Relaxed structures from a DFT study of interstitial H near the interface of HfO2 on Si(001)

They can include metastable forms and reference structures, such as a clean host or a free molecule. Learned potentials proposed many of the starting structures, and made any amorphous part.

A periodic cell (H5Hf39O90Si104, charge -1), relaxed in r2SCAN:
238
Lattice="10.8885 0 0 0 10.8885 0 -0.3885 -0.5417 31.6355" pbc="T T T"
O 1.463 9.516 0.139
Si 5.704 0.167 0.294
O 1.185 4.297 0.377
Si 7.79 8.5 0.387
Si 0.228 10.564 0.387
Si 2.387 3.241 0.689
Si 10.859 5.354 0.664
Si 2.572 8.434 0.692
Si 7.597 3.288 0.834
Si 5.93 5.041 0.756
Si 1.263 1.423 1.714
Si 9.449 9.569 1.752
Si 4.163 9.779 1.772
Si 1.253 6.921 1.917
Si 6.771 6.92 1.885
Si 6.717 1.462 1.986
Si 4.069 4.211 1.985
Si 9.379 4.199 2.032
Si 2.673 0.13 3.147
Si 8.163 0.089 3.198
Si 10.797 2.735 3.201
Si 5.358 8.294 3.186
Si 10.756 8.26 3.237
Si 5.32 2.766 3.345
Si 2.657 5.584 3.27
Si 8.101 5.627 3.353
Si 1.281 9.645 4.531
Si 6.758 9.616 4.548
Si 9.471 1.414 4.616
Si 1.285 4.14 4.554
Si 6.701 4.191 4.626
Si 4.003 6.95 4.605
Si 3.948 1.424 4.652
Si 9.472 6.931 4.688
Si 5.364 0.05 5.935
Si 8.076 2.79 5.944
Si 2.606 8.272 5.94
Si -0.069 0.066 5.964
Si 2.605 2.805 5.979
Si -0.061 5.498 5.954
Si 5.33 5.545 5.972
Si 8.067 8.278 5.98
Si 1.257 1.433 7.331
Si 6.705 1.422 7.313
Si 9.442 4.144 7.3
Si 3.974 4.164 7.336
Si 1.277 6.872 7.324
Si 6.708 6.896 7.319
Si 3.99 9.594 7.303
Si 9.436 9.61 7.34
Si 8.071 5.509 8.641
Si 2.625 0.06 8.655
Si 8.054 0.06 8.699
Si 5.334 2.774 8.679
Si 10.777 2.783 8.679
Si 2.614 5.505 8.712
Si 5.32 8.22 8.676
Si 10.773 8.212 8.684
Si 3.95 1.405 10.039
Si 9.422 1.429 10.041
Si 6.716 4.156 10.003
Si 9.412 6.833 10.047
Si 1.272 9.577 10.012
Si 6.664 9.571 10.049
Si 1.239 4.123 10.066
Si 3.994 6.851 10.065
Si 5.279 0.035 11.407
Si -0.084 0.054 11.363
Si 2.592 2.742 11.427
Si 8.063 2.812 11.371
Si -0.126 5.473 11.432
Si 5.349 5.455 11.406
Si 7.989 8.149 11.388
Si 2.606 8.21 11.39
Si 9.396 9.552 12.611
Si 6.63 1.489 12.66
Si 1.235 1.382 12.82
Si 3.984 4.087 12.765
Si 9.4 4.117 12.819
Si 1.286 6.82 12.752
Si 6.664 6.779 12.835
Si 3.925 9.544 12.803
Si 8.015 0.084 13.839
Si -0.17 8.188 13.976
Si 2.672 5.449 14.134
Si 2.582 0.015 14.21
Si 5.316 2.741 14.176
Si -0.104 2.772 14.19
Si 8.02 5.403 14.242
Si 5.239 8.124 14.156
Si 6.702 9.618 15.172
Si 9.257 1.368 15.326
Si 9.501 6.796 15.43
Si 1.153 9.456 15.436
Si 4.005 1.329 15.589
Si 1.331 4.11 15.551
Si 6.625 4.061 15.676
Si 3.947 6.769 15.665
Si 8.121 8.352 16.443
Si 10.357 -0.25 16.546
Si 1.996 7.653 16.677
Si 5.572 -0.02 16.789
Si 7.698 2.303 16.842
Si 0.354 5.886 16.75
Si 2.93 2.961 16.916
Si 5.133 5.24 17.145
O 9.204 9.507 17.182
O 6.671 1.092 17.354
O 7.003 7.669 17.364
O 3.994 4.078 17.547
O 10.618 0.444 18.018
H 8.421 2.817 18.03
O 5.011 9.865 17.995
H 2.163 8.111 18.073
O 2.417 2.236 18.293
O -0.029 5.419 18.255
O 5.675 5.833 18.586
Hf 5.96 7.934 19.076
Hf 9.275 10.181 19.259
O 7.705 8.98 19.438
Hf 1.032 1.371 19.487
O 1.665 10.247 19.504
O 3.838 7.776 19.59
O 5.965 3.24 19.714
Hf 3.633 9.908 19.7
O 10.602 2.814 19.814
O 8.503 6.131 19.811
O 8.103 0.813 19.883
Hf 10.05 4.814 19.961
O 4.512 0.912 20.061
O 10.146 8.666 20.2
Hf 4.095 3.055 20.302
O 2.527 4.386 20.481
Hf 6.787 4.92 20.496
O 5.411 9.447 20.616
O 8.472 3.726 20.68
O 10.496 0.32 20.758
Hf 6.36 0.41 20.872
O 6.496 7.151 20.913
O 2.189 1.866 21.08
Hf 3.206 6.412 21.073
O 4.803 4.973 21.176
Hf 8.462 7.788 21.162
Hf 9.154 1.94 21.368
O 0.361 5.204 21.478
Hf 0.836 9.487 21.456
O 1.464 7.544 21.57
O 2.901 10.028 21.626
O 7.563 9.793 21.88
O 7.195 1.808 22.119
Hf 1.577 3.669 22.244
O 4.357 2.628 22.311
O 9.086 6.2 22.363
O 4.204 7.442 22.351
O -0.272 2.731 22.542
O 6.873 4.772 22.562
O 5.339 0.025 22.735
O 10.037 8.578 22.701
Hf 5.633 8.681 22.651
Hf 3.338 0.763 22.797
O 2.982 5.184 22.935
Hf 0.113 6.636 23.005
O 9.178 0.679 23.273
O 7.452 7.91 23.327
O 0.853 10.39 23.287
Hf 5.003 4.382 23.359
O 2.011 2.09 23.604
Hf 8.619 9.676 23.697
Hf 0.173 1.329 24.048
O 0.77 4.892 24.008
Hf 7.771 5.932 24.01
Hf 6.707 1.46 24.065
O 1.552 7.528 24.341
O 3.127 10.356 24.361
O 5.644 5.971 24.477
O 6.218 3.255 24.683
O 5.065 8.529 24.652
O 9.854 6.578 24.809
O 6.806 -0.398 24.881
Hf 2.582 5.745 24.949
O 4.74 1.311 24.983
O 3.683 4.027 25.118
O 8.511 4.391 25.143
Hf 1.519 9.391 25.237
O 0.195 2.738 25.486
O 8.15 1.591 25.606
O 8.977 9.451 25.62
O 0.63 0.269 25.746
Hf 10.433 4.649 25.741
Hf 4.697 10.261 25.669
O 7.54 6.866 25.917
Hf 5.584 7.217 26.166
Hf 4.369 2.688 26.53
O 1.32 5.473 26.487
O 3.577 6.682 26.456
Hf 9.323 7.605 26.576
O 3.016 9.267 26.6
Hf 7.553 3.313 26.66
O 0.279 8.507 26.824
Hf 7.779 -0.113 26.885
O 5.683 4.258 26.93
O 6.167 9.142 26.962
Hf 0.298 1.725 27.308
O 6.42 1.666 27.336
O 2.401 2.642 27.33
O 9.601 3.268 27.281
O 4.223 0.44 27.438
O 9.814 5.845 27.48
O 9.603 0.387 27.734
Hf 2.128 6.551 28.05
O 8.698 8.73 28.182
O 1.187 0.097 28.341
O 5.924 6.826 28.257
O 7.67 4.236 28.643
Hf -0.322 9.696 28.627
Hf 2.935 9.89 28.56
O 4.606 2.858 28.841
O 3.514 5.281 28.757
O 7.017 -0.224 28.891
Hf 5.704 4.882 28.885
Hf 9.905 4.473 28.996
O 1.704 8.332 28.979
Hf 5.307 0.889 29.108
O 0.379 2.855 29.064
Hf 2.365 3.58 29.118
O 1.023 5.256 29.115
Hf 6.61 8.623 29.125
O 4.726 9.299 29.278
O 3.367 0.472 29.878
H 2.952 1.248 30.333
O 7.641 7.452 30.503
O 10.181 10.212 30.504
O 2.665 2.601 30.843
O 5.384 4.88 30.829
O 9.718 5.08 30.89
H 7.525 2.395 31.039
H 2.791 7.157 31.179
O 6.386 9.222 31.574

A periodic cell (H5Hf39O90Si104, charge +1), relaxed in r2SCAN:
238
Lattice="10.8885 0 0 0 10.8885 0 -0.3885 -0.5417 31.6355" pbc="T T T"
O 6.603 9.646 0.016
O 1.263 4.163 0.284
Si 7.691 8.425 0.333
O 1.216 9.172 0.377
Si 5.505 10.802 0.516
Si 2.501 3.117 0.554
Si 0.031 5.179 0.647
Si 5.955 4.979 0.724
Si 2.467 8.16 0.739
Si 7.553 3.17 0.769
Si 1.361 1.351 1.715
Si 6.655 1.366 1.95
Si 4.087 4.125 1.937
Si 6.804 6.827 1.94
Si 9.216 9.275 1.934
Si 4.016 9.515 1.86
Si 9.383 4.024 1.956
Si 1.23 6.679 2.004
Si 2.649 0.011 3.189
Si 8.068 -0.025 3.223
Si 10.778 2.578 3.167
Si 5.338 8.132 3.239
Si 5.292 2.675 3.329
Si 2.668 5.394 3.313
Si 8.134 5.469 3.329
Si 10.763 8.103 3.255
Si 9.446 1.288 4.61
Si 1.262 3.975 4.562
Si 6.695 4.073 4.614
Si 3.981 6.793 4.642
Si 1.244 9.54 4.554
Si 6.697 9.475 4.604
Si 3.946 1.317 4.657
Si 9.448 6.785 4.713
Si 8.066 2.683 5.939
Si 2.587 8.158 5.941
Si 10.778 -0.053 5.978
Si 5.343 -0.038 5.966
Si 2.59 2.674 5.993
Si -0.053 5.373 5.962
Si 5.335 5.42 5.988
Si 8.055 8.156 5.995
Si 1.23 1.321 7.336
Si 6.7 1.327 7.324
Si 3.96 4.05 7.339
Si 9.426 4.041 7.3
Si 1.267 6.764 7.331
Si 6.691 6.785 7.334
Si 3.963 9.49 7.306
Si 9.413 9.497 7.357
Si 8.069 5.414 8.645
Si 2.606 -0.037 8.657
Si 8.042 -0.033 8.708
Si 5.327 2.68 8.685
Si 10.765 2.692 8.679
Si 2.613 5.411 8.712
Si 5.308 8.13 8.674
Si 10.766 8.111 8.689
Si 3.935 1.317 10.034
Si 9.408 1.347 10.041
Si 6.705 4.074 10.002
Si 9.402 6.745 10.049
Si 1.259 9.488 10.014
Si 6.645 9.488 10.048
Si 1.227 4.041 10.059
Si 3.982 6.77 10.064
Si -0.088 -0.016 11.356
Si 5.264 -0.044 11.404
Si 2.583 2.668 11.415
Si 8.056 2.741 11.369
Si -0.127 5.399 11.428
Si 5.347 5.388 11.399
Si 2.603 8.14 11.389
Si 7.983 8.077 11.38
Si 6.611 1.424 12.645
Si 9.387 9.489 12.598
Si 3.972 4.029 12.743
Si 1.274 6.764 12.745
Si 1.229 1.317 12.81
Si 9.397 4.052 12.813
Si 6.657 6.72 12.826
Si 3.914 9.479 12.808
Si 8.012 0.035 13.816
Si 10.716 8.143 13.969
Si 2.673 5.405 14.11
Si 2.57 -0.039 14.209
Si -0.1 2.715 14.181
Si 5.298 2.689 14.151
Si 8.022 5.358 14.222
Si 5.244 8.073 14.155
Si 6.7 9.588 15.157
Si 9.257 1.314 15.305
Si 9.486 6.763 15.416
Si 1.141 9.414 15.443
Si 1.329 4.087 15.523
Si 3.981 1.301 15.578
Si 6.616 4.015 15.626
Si 3.94 6.72 15.651
Si 8.119 8.329 16.438
Si 10.333 10.59 16.555
Si 0.351 5.862 16.718
Si 1.998 7.612 16.668
Si 5.567 -0.023 16.754
Si 7.702 2.281 16.8
Si 2.919 2.957 16.898
Si 5.15 5.196 17.109
O 9.186 9.474 17.197
O 6.658 1.091 17.334
O 6.977 7.636 17.323
O 4.036 4.013 17.579
O 10.568 0.435 18.011
H 8.407 2.819 17.988
O 5 9.881 17.956
H 2.166 8.043 18.073
O -0.023 5.415 18.222
O 2.349 2.326 18.295
O 5.729 5.756 18.536
Hf 5.952 7.997 19.02
Hf 9.199 10.239 19.29
Hf 0.962 1.403 19.447
O 7.683 8.994 19.392
O 1.642 10.295 19.52
O 3.884 7.884 19.558
Hf 3.646 9.995 19.685
O 10.54 2.842 19.767
O 8.541 6.158 19.822
O 8.05 0.901 19.874
O 4.3 1.055 19.918
Hf 10.074 4.862 19.949
O 5.94 3.017 20.007
Hf 3.909 3.165 20.173
O 10.082 8.746 20.275
Hf 6.792 4.957 20.427
O 2.443 4.551 20.461
O 8.465 3.78 20.639
O 5.449 9.722 20.613
O 6.485 7.136 20.743
O 10.454 0.382 20.765
Hf 6.213 0.887 20.762
O 4.775 5.062 21.032
O 2.051 1.963 21.057
Hf 3.297 6.615 21.109
Hf 8.353 7.856 21.149
Hf 9.167 2.014 21.363
Hf 0.825 9.579 21.446
O 0.308 5.286 21.518
O 1.48 7.646 21.553
O 2.918 10.067 21.614
O 7.571 9.912 21.873
O 7.262 1.951 22.171
O 4.019 2.874 22.215
Hf 1.62 3.811 22.254
O 4.373 7.667 22.311
O 9.089 6.347 22.39
O -0.263 2.836 22.533
O 6.853 4.929 22.483
O 5.204 0.468 22.636
Hf 3.161 0.874 22.714
Hf 5.654 9.108 22.733
O 10.133 8.739 22.816
O 2.99 5.434 22.905
Hf 0.113 6.772 22.969
O 1.037 -0.253 23.238
Hf 4.964 4.526 23.197
O 7.377 7.974 23.237
O 9.191 0.775 23.361
O 2.002 2.261 23.658
Hf 8.581 9.769 23.688
O 0.815 5.051 24.03
Hf 7.777 6.016 23.984
Hf 0.17 1.482 24.052
Hf 6.724 1.497 24.073
O 1.591 7.735 24.314
O 5.92 3.253 24.419
O 6.633 10.367 24.436
O 3.258 -0.243 24.478
O 5.663 6.004 24.481
O 4.919 8.592 24.74
O 9.879 6.665 24.811
Hf 2.567 5.993 24.913
O 3.607 4.244 25.059
O 8.497 4.427 25.171
Hf 1.616 9.587 25.215
O 0.202 2.866 25.504
O 5.089 1.334 25.6
O 7.961 1.542 25.723
Hf 10.462 4.804 25.73
O 8.823 9.613 25.677
O 0.656 0.393 25.756
O 7.584 7.018 25.841
Hf 4.736 10.276 25.88
Hf 5.607 7.248 26.076
Hf 4.351 3.016 26.375
O 1.352 5.641 26.508
O 3.601 6.813 26.481
Hf 9.337 7.755 26.531
O 0.302 8.687 26.689
Hf 7.744 3.323 26.811
O 3.011 9.464 26.761
O 5.888 4.246 26.869
O 6.181 9.203 27.031
Hf 7.952 -0.088 27.24
Hf 0.438 1.843 27.318
O 2.463 2.723 27.315
O 9.723 3.397 27.327
O 9.848 5.996 27.49
O 9.755 0.517 27.824
O 4.426 0.332 27.953
O 7.053 1.747 27.966
Hf 2.231 6.641 28.074
O 6.02 6.774 28.121
O 8.848 8.902 28.183
O 1.379 0.23 28.407
Hf -0.131 9.722 28.542
O 4.688 2.99 28.729
O 7.778 4.361 28.719
O 3.607 5.323 28.721
Hf 3.033 9.932 28.762
Hf 5.797 4.914 28.859
Hf 10.023 4.619 29.001
O 1.602 8.44 28.958
O 6.937 -0.394 29.126
O 0.478 2.962 29.076
Hf 2.455 3.621 29.137
Hf 6.371 8.536 29.128
Hf 5.597 1.195 29.244
O 1.127 5.352 29.159
O 4.429 8.644 29.382
O 7.506 7.385 30.463
O 10.425 10.215 30.467
O 2.791 2.436 30.723
O 4.675 0.212 30.825
O 5.422 4.856 30.812
H 2.063 -0.435 30.873
H 7.39 2.263 30.945
O 9.778 5.08 30.932
H 2.682 6.986 31.167
Si 0.709 10.186 31.549

A periodic cell (H5Hf39O90Si104, charge +1), relaxed in HSE06:
238
Lattice="10.8885 0 0 0 10.8885 0 -0.3885 -0.5417 31.6355" pbc="T T T"
O 1.376 9.362 0.148
O 1.211 4.122 0.305
Si 7.687 8.393 0.401
Si 0.212 10.492 0.409
Si 5.46 10.749 0.497
Si 2.445 3.071 0.609
Si 0.036 5.204 0.694
Si 2.438 8.242 0.703
Si 7.5 3.175 0.791
Si 5.89 4.959 0.754
Si 1.273 1.311 1.723
Si 9.382 9.482 1.707
Si 6.613 1.343 1.926
Si 6.737 6.802 1.906
Si 3.983 9.519 1.889
Si 9.353 4.041 1.958
Si 4.03 4.109 1.957
Si 1.202 6.762 1.995
Si 2.598 0.011 3.202
Si 8.083 -0.026 3.154
Si 10.765 2.609 3.176
Si 5.321 8.129 3.24
Si 10.672 8.154 3.218
Si 5.26 2.66 3.322
Si 2.637 5.447 3.296
Si 8.086 5.481 3.315
Si 1.234 4.02 4.549
Si 1.197 9.522 4.539
Si 6.708 9.512 4.544
Si 9.405 1.306 4.576
Si 6.667 4.072 4.596
Si 3.958 6.811 4.644
Si 3.91 1.317 4.654
Si 9.42 6.811 4.671
Si 5.329 -0.045 5.932
Si 10.744 -0.038 5.947
Si 8.039 2.689 5.923
Si 10.793 5.401 5.939
Si 2.554 8.167 5.935
Si 2.56 2.697 5.973
Si 5.307 5.42 5.973
Si 8.022 8.168 5.963
Si 1.198 1.333 7.308
Si 6.672 1.33 7.299
Si 3.934 4.057 7.327
Si 9.401 4.053 7.276
Si 1.235 6.774 7.317
Si 6.668 6.797 7.306
Si 3.943 9.501 7.283
Si 9.384 9.506 7.329
Si 2.582 -0.026 8.627
Si 8.044 5.424 8.621
Si 8.017 -0.027 8.683
Si 5.304 2.683 8.665
Si 10.737 2.701 8.655
Si 2.584 5.418 8.695
Si 5.281 8.134 8.651
Si 10.739 8.126 8.669
Si 3.911 1.32 10.012
Si 9.385 1.352 10.018
Si 1.202 4.044 10.038
Si 6.684 4.081 9.978
Si 3.958 6.777 10.043
Si 9.379 6.753 10.026
Si 1.237 9.501 9.99
Si 6.623 9.492 10.023
Si -0.111 -0.01 11.334
Si 8.037 2.748 11.346
Si 5.244 -0.04 11.381
Si 2.561 2.671 11.39
Si 5.325 5.393 11.374
Si 10.74 5.406 11.405
Si 2.581 8.149 11.366
Si 7.962 8.083 11.354
Si 6.594 1.427 12.621
Si 9.367 9.492 12.574
Si 3.951 4.028 12.716
Si 1.257 6.768 12.721
Si 1.21 1.321 12.788
Si 9.381 4.056 12.792
Si 6.64 6.725 12.799
Si 3.895 9.483 12.788
Si 7.996 0.036 13.794
Si 10.698 8.146 13.943
Si 5.279 2.692 14.124
Si 2.658 5.405 14.083
Si 5.229 8.075 14.13
Si 2.551 -0.034 14.187
Si -0.113 2.719 14.16
Si 8.006 5.365 14.195
Si 6.684 9.59 15.139
Si 9.248 1.311 15.281
Si 9.474 6.768 15.392
Si 1.124 9.412 15.416
Si 1.32 4.09 15.505
Si 3.968 1.304 15.557
Si 6.601 4.019 15.593
Si 3.931 6.713 15.621
Si 8.116 8.341 16.416
Si 10.325 10.591 16.54
Si 1.99 7.607 16.632
Si 5.555 -0.017 16.736
Si 0.339 5.866 16.692
Si 7.687 2.281 16.757
Si 2.917 2.965 16.883
Si 5.149 5.197 17.091
O 9.174 9.485 17.192
O 6.644 1.099 17.306
O 6.986 7.662 17.326
O 4.035 4.017 17.574
H 8.389 2.814 17.949
O 10.578 0.422 18.006
H 2.18 8.034 18.036
O 5.002 9.903 17.965
O -0.036 5.425 18.203
O 2.356 2.336 18.29
O 5.736 5.757 18.52
Hf 5.964 8.006 19.01
Hf 9.206 10.235 19.284
Hf 0.974 1.4 19.431
O 7.697 8.987 19.414
O 1.657 10.303 19.531
O 3.895 7.901 19.569
Hf 3.662 10.006 19.693
O 10.553 2.842 19.768
O 8.058 0.892 19.888
Hf 10.097 4.863 19.934
O 8.566 6.161 19.857
O 4.297 1.072 19.951
O 5.938 3.018 20.042
Hf 3.907 3.182 20.166
O 10.088 8.758 20.292
Hf 6.802 4.969 20.431
O 2.458 4.579 20.475
O 8.476 3.784 20.613
O 5.46 9.745 20.628
O 6.497 7.133 20.732
O 10.467 0.388 20.762
Hf 6.216 0.917 20.772
O 2.057 1.988 21.047
O 4.789 5.073 21.038
Hf 3.312 6.626 21.112
Hf 8.362 7.848 21.157
Hf 9.179 2.026 21.339
Hf 0.83 9.583 21.449
O 0.313 5.278 21.53
O 1.487 7.65 21.565
O 2.917 10.087 21.624
O 7.582 9.898 21.898
O 7.293 1.958 22.183
O 3.998 2.909 22.218
Hf 1.641 3.815 22.259
O 4.39 7.672 22.317
O 9.106 6.353 22.429
O -0.25 2.825 22.531
O 6.869 4.942 22.496
O 5.225 0.504 22.643
Hf 3.184 0.893 22.706
Hf 5.668 9.112 22.733
O 10.142 8.734 22.834
O 3.014 5.449 22.921
Hf 0.128 6.768 22.979
Hf 4.982 4.542 23.196
O 7.381 7.962 23.247
O 1.034 -0.268 23.266
O 9.186 0.772 23.398
O 2.007 2.258 23.658
Hf 8.584 9.758 23.694
Hf 0.173 1.483 24.033
Hf 7.801 6.016 24.017
Hf 6.754 1.5 24.084
O 0.847 5.053 24.053
O 1.616 7.738 24.324
O 5.893 3.234 24.41
O 6.629 10.371 24.429
O 3.296 -0.236 24.469
O 5.701 5.983 24.527
O 9.912 6.654 24.841
O 4.946 8.57 24.752
Hf 2.602 6.014 24.921
O 3.622 4.255 25.092
Hf 1.646 9.589 25.202
O 8.529 4.429 25.258
O 0.161 2.85 25.5
O 5.127 1.331 25.623
O 8.809 9.637 25.696
O 0.731 0.429 25.767
O 7.963 1.536 25.779
Hf 10.51 4.82 25.758
O 7.627 7.049 25.846
Hf 4.791 10.267 25.862
Hf 5.656 7.256 26.109
Hf 4.397 3.013 26.363
O 1.371 5.695 26.507
O 3.636 6.796 26.519
Hf 9.392 7.815 26.531
O 0.313 8.771 26.675
O 3.052 9.464 26.733
Hf 7.834 3.281 26.878
O 5.968 4.149 26.92
O 6.2 9.186 27.053
Hf 8.001 -0.119 27.315
Hf 0.489 1.784 27.27
O 2.438 2.72 27.355
O 9.866 3.427 27.418
O 9.87 6.066 27.545
O 9.827 0.5 27.85
O 4.483 0.303 27.95
O 7.139 1.728 28.073
Hf 2.285 6.588 28.1
O 6.076 6.731 28.144
O 8.902 8.92 28.207
O 1.434 0.197 28.518
O 4.689 2.943 28.75
O 3.672 5.278 28.745
Hf -0.084 9.714 28.68
Hf 3.102 9.876 28.704
O 7.851 4.368 28.757
Hf 5.828 4.89 28.896
O 1.618 8.393 28.923
Hf 9.942 4.726 29.03
O 1.177 5.162 29.061
O 6.94 -0.443 29.162
Hf 2.58 3.572 29.177
Hf 6.367 8.488 29.207
Hf 5.63 1.142 29.286
O 0.449 2.758 29.265
O 4.4 8.519 29.327
H 0.374 2.143 30
O 7.511 7.37 30.502
O 10.281 10.288 30.522
O 4.586 0.087 30.754
O 2.741 2.39 30.769
O 5.42 4.795 30.812
H 7.307 2.283 30.948
O 9.859 5.162 30.948
H 2.679 7.009 31.176
O 6.159 9.046 31.61

A periodic cell (H5Hf39O90Si104, net moment 1 μB), relaxed in HSE06:
238
Lattice="10.8885 0 0 0 10.8885 0 -0.3885 -0.5417 31.6355" pbc="T T T"
O 1.226 4.133 0.318
O 1.223 9.125 0.317
Si 7.69 8.427 0.388
Si 5.44 10.753 0.489
Si 2.478 3.107 0.572
Si 5.897 4.982 0.745
Si 0.013 5.17 0.67
Si 7.482 3.169 0.788
Si 2.45 8.125 0.756
Si 1.341 1.331 1.721
Si 9.304 9.455 1.806
Si 6.587 1.343 1.928
Si 9.339 4.016 1.949
Si 6.767 6.813 1.905
Si 3.978 9.492 1.88
Si 4.042 4.126 1.951
Si 1.178 6.688 2.031
Si 2.618 -0.002 3.203
Si 8.021 -0.04 3.193
Si 10.74 2.565 3.152
Si 5.321 8.111 3.238
Si 10.683 8.145 3.221
Si 5.249 2.666 3.321
Si 2.624 5.398 3.323
Si 8.096 5.473 3.312
Si 1.199 9.519 4.537
Si 9.385 1.284 4.58
Si 1.218 3.965 4.552
Si 6.666 4.069 4.594
Si 3.948 6.793 4.64
Si 6.669 9.492 4.58
Si 3.914 1.309 4.661
Si 9.424 6.8 4.676
Si 10.736 -0.054 5.948
Si 8.034 2.683 5.924
Si 10.789 5.374 5.936
Si 2.551 8.156 5.933
Si 5.309 -0.055 5.958
Si 2.55 2.668 5.983
Si 5.301 5.409 5.973
Si 8.017 8.151 5.968
Si 1.188 1.312 7.317
Si 6.669 1.321 7.304
Si 3.927 4.043 7.324
Si 9.394 4.041 7.283
Si 1.232 6.755 7.31
Si 6.661 6.783 7.311
Si 3.926 9.487 7.298
Si 9.378 9.49 7.331
Si 2.568 -0.042 8.641
Si 8.037 5.413 8.625
Si 8.014 -0.038 8.685
Si 5.298 2.673 8.667
Si 10.731 2.688 8.659
Si 2.581 5.406 8.694
Si 5.276 8.123 8.656
Si 10.734 8.108 8.665
Si 3.905 1.309 10.013
Si 9.38 1.34 10.022
Si 1.198 4.034 10.039
Si 6.676 4.07 9.981
Si 9.373 6.742 10.027
Si 3.953 6.765 10.044
Si 1.226 9.483 9.996
Si 6.619 9.482 10.026
Si -0.117 -0.023 11.338
Si 8.031 2.738 11.347
Si 5.24 -0.049 11.382
Si 2.557 2.661 11.392
Si 5.32 5.383 11.377
Si 10.736 5.396 11.406
Si 2.576 8.136 11.367
Si 7.959 8.075 11.357
Si 6.591 1.418 12.622
Si 9.362 9.482 12.58
Si 3.947 4.02 12.717
Si 1.251 6.759 12.722
Si 1.206 1.31 12.788
Si 9.376 4.048 12.791
Si 6.636 6.717 12.801
Si 3.891 9.473 12.787
Si 7.992 0.03 13.797
Si 10.696 8.137 13.948
Si 5.278 2.685 14.122
Si 2.652 5.399 14.081
Si 5.226 8.069 14.131
Si 2.549 -0.044 14.187
Si -0.117 2.711 14.157
Si 8.004 5.359 14.196
Si 6.683 9.583 15.139
Si 9.246 1.305 15.283
Si 9.471 6.761 15.397
Si 1.121 9.406 15.42
Si 3.967 1.297 15.549
Si 1.314 4.084 15.498
Si 6.597 4.016 15.592
Si 3.925 6.706 15.617
Si 8.111 8.335 16.421
Si 10.322 10.585 16.548
Si 1.985 7.598 16.634
Si 5.553 -0.021 16.733
Si 0.334 5.853 16.698
Si 7.686 2.282 16.756
Si 2.91 2.955 16.869
Si 5.14 5.194 17.088
O 9.174 9.477 17.187
O 6.643 1.099 17.294
O 6.973 7.65 17.313
O 4.027 4.009 17.542
H 8.385 2.818 17.948
O 10.574 0.416 18.006
H 2.183 8.022 18.037
O 5 9.899 17.951
O -0.038 5.408 18.202
O 2.332 2.316 18.254
O 5.719 5.753 18.513
Hf 5.966 7.998 19.017
Hf 9.207 10.238 19.296
Hf 0.979 1.404 19.441
O 7.703 8.979 19.393
O 1.668 10.308 19.525
O 3.903 7.906 19.564
Hf 3.675 10.014 19.699
O 10.553 2.84 19.768
O 8.56 6.145 19.841
O 8.062 0.899 19.887
O 4.319 1.077 19.93
O 5.957 3.021 20.047
Hf 10.095 4.858 19.95
Hf 3.925 3.182 20.209
O 10.093 8.757 20.291
O 2.471 4.576 20.476
Hf 6.816 4.958 20.453
O 5.479 9.746 20.62
O 8.49 3.778 20.652
O 6.504 7.123 20.727
O 10.474 0.386 20.755
Hf 6.227 0.911 20.781
O 2.074 1.99 21.044
O 4.8 5.073 21.051
Hf 3.33 6.639 21.13
Hf 8.362 7.858 21.158
Hf 9.194 2.011 21.373
O 0.326 5.293 21.523
Hf 0.846 9.591 21.454
O 1.506 7.657 21.559
O 2.936 10.08 21.616
O 7.616 9.89 21.87
O 7.297 1.937 22.204
O 4.021 2.898 22.232
Hf 1.643 3.829 22.267
O 4.409 7.69 22.324
O 9.118 6.366 22.407
O -0.236 2.842 22.535
O 6.877 4.929 22.506
O 5.214 0.482 22.645
Hf 3.166 0.875 22.732
O 10.184 8.753 22.833
Hf 5.689 9.133 22.757
O 3.016 5.463 22.917
Hf 0.141 6.786 22.98
O 1.086 -0.212 23.226
Hf 4.979 4.552 23.219
O 7.404 7.974 23.236
O 9.245 0.77 23.362
O 2.024 2.281 23.66
Hf 8.615 9.776 23.695
O 0.849 5.071 24.045
Hf 7.815 6.022 24.006
Hf 0.199 1.498 24.063
Hf 6.733 1.495 24.107
O 1.619 7.758 24.326
O 5.872 3.234 24.434
O 6.689 10.37 24.394
O 3.291 -0.228 24.499
O 5.714 6.011 24.505
O 9.911 6.667 24.824
O 4.964 8.618 24.769
Hf 2.591 6.025 24.933
O 3.637 4.286 25.07
O 8.531 4.433 25.207
Hf 1.654 9.6 25.256
O 0.237 2.88 25.518
O 5.137 1.315 25.657
O 7.976 1.545 25.74
O 8.85 9.619 25.685
O 0.692 0.409 25.757
Hf 10.502 4.82 25.754
O 7.63 7.04 25.84
Hf 4.728 10.272 25.946
Hf 5.66 7.267 26.1
Hf 4.405 3.037 26.36
O 1.393 5.686 26.531
O 3.644 6.847 26.483
Hf 9.379 7.77 26.546
O 0.332 8.705 26.694
O 3.019 9.508 26.806
Hf 7.806 3.313 26.861
O 5.949 4.221 26.894
O 6.214 9.207 27.05
Hf 7.998 -0.108 27.278
Hf 0.495 1.852 27.331
O 2.525 2.734 27.317
O 9.786 3.418 27.348
O 9.886 6.01 27.504
O 9.804 0.534 27.824
O 4.469 0.308 28.002
O 7.108 1.723 28.006
Hf 2.316 6.677 28.101
O 6.093 6.762 28.13
O 8.9 8.929 28.183
O 1.428 0.248 28.424
Hf -0.071 9.743 28.554
O 7.826 4.345 28.741
O 3.674 5.316 28.696
O 4.742 2.972 28.752
Hf 5.849 4.904 28.887
Hf 3.084 9.966 28.898
Hf 10.103 4.641 29.02
O 1.638 8.469 28.972
O 0.545 2.988 29.072
Hf 2.521 3.63 29.143
O 6.958 -0.418 29.159
O 1.203 5.373 29.168
Hf 6.371 8.515 29.179
Hf 5.649 1.184 29.275
O 4.401 8.533 29.315
O 7.514 7.409 30.498
O 10.437 10.229 30.459
O 4.571 0.078 30.739
O 2.795 2.461 30.749
O 5.411 4.84 30.818
H 2.042 -0.444 30.904
O 9.813 5.089 30.933
H 7.306 2.267 30.953
H 2.712 6.932 31.22
O 6.156 9.068 31.631
Si 0.677 10.153 31.58
